Calculated properties

Compound & Case & Theory & Remark & Result \\
\hline
a-SiO$_2$ with 4.1 surface OH sites per nm² & band of the antisymmetric C-H stretch of CH3 bonded to N (mixed with the antisymmetric C-H stretch of CH3 bonded to Si; the lower in wavenumber of 2 such; one mode per cell) at the reacting site before the step O-H* + O-SiMe2(NMe2)* → (O)2SiMe2* + HNMe2 (earlier: SiMe2(NMe2)2 binds at O-H and loses NMe2 as HNMe2), cell covering 1.5 square nanometres & PBEsol & not checked against measurements; one small patch, and a learned potential made the glass & per-cell infrared absorption intensity for light polarized normal to the surface 0.9 km/mol \\
bare silicon (001) surface with a 2×1 reconstruction & band of the wag of PH2 bonded to Si (one mode per cell) at the reacting site after the step PH3(g) → PH2* + H* (at the two atoms of one dimer (bare Si and bare Ge)), cell covering 2.4 square nanometres & PBEsol & not checked against measurements; the product may have lower forms; rough, from few k-points & integrated IR absorption intensity per cell, summed over both in-plane polarisations 64 km/mol \\